Computed values

## chlorinated rutile TiO2(110), with 2.6 terminal Cl and 2.6 bridging Cl per nm², O atom (bonded to H and C, and to Ti of the surface; donating an H bond to Cl) of intact adsorbed MeOH, adsorbate coverage of 0.87 per nm²
PBEsol ΔSCF on r²SCAN+rVV10 geometries results
remark: its lab check passed, but had no case like this
O 1s core-level binding energy (CLBE, from the surface's pre-adsorption vacuum level, aligned to one measured peak): 539.25 eV
O 1s chemical shift referenced to the substrate's own O 1s line: 2.72 eV

## corundum (alumina), (V(O) + C(O)) complex, spin magnetic moments of 1 and 0 μB in charge states +3 and +2, respectively
HSE06 hybrid DFT results
remark: it has rearranged away from the named sites; one charge is never the lowest (negative U)
mass-weighted structural difference ΔQ = (Σ mi ΔR_i²)^½ between charge states +3 and +2: 1.66 amu^½ Å
maximum displacement of any atom between the q = +3 and q = +2 geometries: 0.19 angstrom

## amorphous InGaZnO_x (In/Ga/Zn molar ratio 3/1/1), O atom (bonded to 4 In; 3.72 Å from the defect) at an O vacancy holding one H (charge -1; as H on metal; the missing O was bonded to 2 In, 1 Ga and 1 Zn; nearest metals Zn at 2.0 Å, Ga at 2.1 Å, In at 2.3 Å, In at 2.5 Å and In at 3.2 Å)
LAK on r²SCAN geometries results
remark: such values missed their lab check; a learned potential made the glass; it may ionize in a larger cell; metals trap two of the electrons, and in HSE06 such forms are almost never as stable as charge +1
¹⁷O quadrupole coupling C_Q (eQV_zz/h): 3.55 MHz

## the second intermediate in the aqueous cleavage of the Si-O bond of SiF3-OHf(OH)3 (a cluster model of a silicate of Hf) by F⁻, 3 further explicit waters, etchant at 1 mol/L, associative path; at this point: adduct
B3LYP-D4/C-PCM results
Si-O bond distance (bond to the leaving group): 1.668 angstrom

## 0.25 ML O(hcp)/Ru(0001)-(2×2), Zn atom (in CH3Zn; bonded to C, and to 3 Ru of the surface) of reacted ZnMe2 (split into CH3Zn (on Ru) and CH3 (on Ru)), adsorbate coverage of 0.99 per nm²
r²SCAN ΔSCF on r²SCAN+rVV10 geometries results
remark: its lab check passed, but had no case like this; its calibration, in a metal, may not carry over; other products may be lower
binding energy of the Zn 2p3/2 photoemission line (zero at the Fermi level, calibrated using one measured line): 1021.08 eV

## 4H-silicon carbide, (V(C) + B(C)) complex, C(k) and C(k) sites, total magnetization 1 μ_B (q = 0) and 0 μ_B (q = -1)
r2SCAN meta-GGA results
remark: such barriers missed their lab check, and real ones can be far lower
classical barrier to electron trapping by the defect in charge state 0, from configuration-coordinate curves: 0.03 eV
ΔEb for e⁻ capture (Marcus), initial charge state 0: 0.03 eV
Marcus barrier for hole capture in charge state -1: 0.42 eV

## pristine Co(0001), Co atom (bonded to 2 C, and to 4 Co of the surface) of intact adsorbed CoCp2, adsorbate coverage of 1.19 per nm²
r²SCAN ΔSCF on r²SCAN+rVV10 geometries results
remark: its lab check passed, but had no case like this; partly dissociated, with a bond stretched by over 18%; at best metastable, as a reacted form is lower; about the mean of a spin-split line; less sure for a transition metal in a compound
Co 2p3/2 chemical shift referenced to the substrate's own Co 2p3/2 line: -0.47 eV
Co 2p3/2 CLS in the initial-state approximation, relative to the substrate peak: -0.30 eV
ΔBE_final(Co 2p3/2) vs. substrate peak: -0.17 eV

## ZrSiO4 in I41/amd, P on Si's site next to a vacancy of Zr, charge 0, spin 1/2, about C1 symmetry, nucleus: O with 1 Si at 1.63 Å and 2 Zr at 2.13 to 2.33 Å, 2.76 Å from the atom with the most spin
r²SCAN on HSE06 geometries results
remark: this charge is never the stable one; in a test radical the isotropic part was over 25% off the all-electron value
¹⁷O isotropic hyperfine coupling constant: -8.09 MHz
anisotropic ¹⁷O hyperfine coupling constant b (A∥ = a + 2b): -7.33 MHz

## amorphous In-Ga-Zn oxide (In:Ga:Zn = 1:3:2), Ga atom (bonded to 4 O; 3.56 Å from the defect) at an O vacancy (charge +2; the missing O was bonded to 2 In, 1 Ga and 1 Zn; nearest metals Zn at 2.2 Å, In at 2.3 Å, In at 2.3 Å, Ga at 2.9 Å and Ga at 3.2 Å)
HSE06 on r²SCAN geometries results
remark: such values missed their lab check; a learned potential made the glass; the sign means little, as η is near 1
⁷¹Ga NMR quadrupolar coupling parameter C_Q: -18.5 MHz

## dissociation of adsorbed Si3H8 into SiH3SiH2SiH2* and H* on the Ni/Si-terminated (111) surface of NiSi at an EtCp precoverage of 1.9 nm⁻², slab area 1.54 × 10⁻¹⁴ cm² per cell
RPBE//rev-vdW-DF2 results
remark: a lower path, on which other bonds change too, may exist; the reactant is unbound in this method, so this means little
forward activation barrier from the adsorbed reactant: 0.68 eV

## single Cu adatom at an A step (with a square microfacet) of Au(111)
transition-state theory on RPBE with r²SCAN+rVV10's prefactor results
remark: the same calculation in r2SCAN+rVV10 missed its lab check on barriers
edge-diffusion jump rate per path along the base of the step at 25 °C: 13000 s⁻¹
edge-diffusion jump rate per path along the base of the step at 100 °C: 670000 s⁻¹
edge-diffusion jump rate per path along the base of the step at 250 °C: 6.2e+07 s⁻¹
edge-diffusion jump rate per path along the base of the step at 400 °C: 7.6e+08 s⁻¹

## OH-functionalized amorphous SiO2 at 4.1 OH/nm², etch step (*O)2SiF2 + SF4(g) → (*O)SiF3 + *OSF3 (SF4 breaking the Si-O back bond; once the site has reacted with 1 HF), reacting Si: initial d(Si-F) = 1.57, 1.58 Å, d(Si-O) = 1.59, 1.61 Å, 1.61 Å bond broken, 1.45 nm² supercell
HSE06-D3(BJ)//r²SCAN+rVV10 results
remark: one patch of a glass that a learned potential made; one site of one small amorphous model; the surface is metastable, as it has a lower form
theoretical pre-reaction bandgap of the thin slab with surface states: 7.41 eV
vacuum-aligned HOMO level of the starting slab: -8.98 eV
LUMO level of the slab before the etch step (E_vac = 0): -1.57 eV
theoretical energy gap Eg of the thin slab with its surface states after reaction, before product desorption: 6.70 eV

## reaction Ir(cod)(Cp)* → Ir(cod)* + (Cp)* on Ir(211) precovered with 7.7 NH per nm², 1.82 nm² cell, cod: 1,5-cyclooctadiene
optB88-vdW//rev-vdW-DF2 results
remark: the same calculation in rev-vdW-DF2 missed its lab check on clean surfaces' barriers; a lower path may have been missed; DFT didn't follow the whole path
apparent activation energy relative to the gas-phase reactant: 0.67 eV

## V_O with 2 added H near the a-La2O3/a-SiO2 interface, 0.5 Å from interface 1 on the amorphous La2O3 side
HSE06 hybrid DFT results
remark: one site in one model; its depth differs with its charge; not checked against measurements
total detachment energy of 2 H to free atoms at unchanged charge state 0: 5.06 eV
E_bind(2 H) referenced to free atoms, positive for binding, at EF = EC of a-La2O3: 5.06 eV

## rutile-structured GeO2 (110) surface without adsorbates, etch step CF3I(g) → CF3 (on 1 O) + I (on 1 Ge) (CF3I breaking its C-I bond), simulation box with 1.07 nm² in-plane area
transition-state theory on r²SCAN+rVV10 results
remark: not checked against measurements; sensitive to the slab's thickness
log10(r/s⁻¹) for barrier crossing per vacant site from the gas at 1 Torr and 250 °C: -8.3
log10(r/s⁻¹) for barrier crossing per vacant site from the gas at 1 Torr and 600 °C: -4.3
log10 of the rate constant in s⁻¹ for passage from the adsorbed state through the TS at 25 °C: -16.1
log10 of the rate constant in s⁻¹ for passage from the adsorbed state through the TS at 250 °C: -3.8
log10 of the rate constant in s⁻¹ for passage from the adsorbed state through the TS at 600 °C: 2.8

## Al2SbAs in P-4m2, No. 115, point defect Cr(Al), alloy with ordered site occupancies
r²SCAN+rVV10 results
Bader charge on Cr for defect charge state q = +1: 0.91 e
Bader charge on Cr for defect charge state q = 0: 0.91 e
Bader charge on Cr for defect charge state q = -1: 0.81 e